Calculated properties

formula  symmetry  functional  enthalpy of formation [eV atom⁻¹]  observed
rhombohedral potassium bismuth sulfide  #166  r²SCAN+rVV10  -0.95  -
monoclinic copper indium gallium selenide (Cu3In2GaSe6)  #5  HSEsol  -0.60  -
rhombohedral Bi2SeS2  #166  r²SCAN+rVV10  -0.41  -
ZrAs4O12  Pbcn  DFT (r2SCAN)  -1.63  -
Co  Fm-3m  DFT (r2SCAN)  0.00  formation enthalpy 0.11 kcal/mol (β, fcc, 298 K, relative to α hexagonal Co)
tetragonal Sm-Au-Cd compound Sm2Au2Cd  #127  r²SCAN+rVV10  -0.80  -
hexagonal La-Ni-Zn compound LaNi2Zn3  #191  DFT (r2SCAN)  -0.35  -
monoclinic MnBO3  #15  DFT (r2SCAN)  -2.32  -
GaCrO3  C2/c  r²SCAN+U  -2.27  -
orthorhombic scandium copper germanide (Sc6Cu5Ge)  #71  DFT (r2SCAN)  -0.37  -
triclinic lithium manganese oxide (Li6Mn2O7)  #2  r²SCAN+U  -2.13  -
orthorhombic cesium lithium chloride (Cs2LiCl3)  #63  DFT (r2SCAN)  -2.19  -